Calculated properties

We ran vdW-DF3-opt1 on Rb substituting for K (site 2 of 3) in K3WO3F3 (space group R3) (1 in 12) (remark: doubtful: it includes the strain energy of another functional's geometry) and found that its substitution energy is 0.24 eV.
When cadmium substituting for zinc (Cd_Zn) (site 2 of 2) in MgO₃Zn₂ (space group P2₁/m) (1 in 8) is calculated with PBEsol, the substitution energy is 1.18 eV.